Task: estimate the r²SCAN result for W at a Σ = 7 (321)[-111] symmetric tilt boundary in BCC Mo (substituting on the most open Mo site, one solute atom per 0.93 nm²) (remark: this method missed its lab check).
Answer: energy change on moving the solute from a substitutional site in bulk Mo to the segregation site 0.10 eV